First-principles data

Q: What does hybrid DFT (HSE06) give for trigonal TlCoSbCl6 (space group No. 149)?
A: The max abs(m) in Co atomic spheres is 2.69 μ_B.

Task: estimate the hybrid DFT (HSE06) result for orthorhombic BiSeI (space group No. 62).
Answer: computed VBM–CBM gap 2.17 eV
In experiments on BiSeI (Pnma), the optical gap is 1.28 eV (optical absorption).

Q: What does DFT (r2SCAN) give for hexagonal K3GdTe2O9 (space group No. 194)?
A: The average Bader charge of K is 0.87 e, the average Bader charge of Gd is 2.24 e, the average Bader charge of Te is 3.38 e and the average Bader charge of O is -1.29 e.

Task: estimate the DFT (r2SCAN) result for cubic UPt4Au (space group No. 216).
Answer: crystallographic density Dx 18.8 g cm⁻³